Calculated properties

| Crystal | System | Functional | Remark | Isotropic part of the 29Si hyperfine tensor at the atom with the largest spin, charge state +1 [MHz] |
|---|---|---|---|---|
| O vacancy near the interface of nitrided SiO2 on 4H-SiC(11-20) | distance to interface 1 = 2.6 Å, in a-SiO2, Si coordination number 2 | HSE06 hybrid DFT | one site in one model; a charge may be bound only by the small cell; this method missed its lab check | -1415.0 |